Computed values

Y4Fe2Ga5 [P2/m] by r²SCAN => volume 21.2 Å³/atom
Sc2MgGeC [No. 123] by r²SCAN => mean Bader charge (Sc) 1.61 e, mean Bader charge (Mg) 1.61 e, mean Bader charge (Ge) -2.27 e, mean Bader charge (C) -2.57 e
Sr-Ag-Zn compound SrAg6Zn2 [No. 123] by r²SCAN => formation energy -0.11 eV/atom
Ba(AsF6)F [No. 2] by r²SCAN+SOC => valence spin splitting 0.00 meV, valence spin splitting coefficient α 0.00 eV Å, conduction spin splitting 0.00 meV, conduction spin splitting coefficient α 0.00 eV Å
Sc4Cu3Au2 [C2/m] by r²SCAN => absorption of a small sphere in water (400 to 700 nm) 22 μm²/μm³, absorption of a small sphere in water (700 to 1350 nm) 6.8 μm²/μm³
Sr2Ca2P2O [No. 139] by GW (G₀W₀@r²SCAN) => calculated least direct gap 2.43 eV, quasiparticle weight at valence top 0.76, quasiparticle weight at conduction bottom 0.79, calculated band gap with spin-orbit coupling 2.40 eV, calculated least direct gap with spin-orbit coupling 2.40 eV
ZrAgZn2 [Fm-3m] by r²SCAN => nearest neighbours (Ag–Zn) 2.78 Å, nearest neighbours (Zr–Zn) 2.78 Å
Sc8As3P3S [No. 166] by r²SCAN => plasma frequency 2.38 eV, rms Fermi velocity 3.59 ×10⁵ m/s, resistivity times mean free path 34.1 ×10⁻¹⁶ Ω m², lowest plasma frequency 2.24 eV, highest plasma frequency 2.45 eV, resistivity times mean free path along best axis 32.0 ×10⁻¹⁶ Ω m²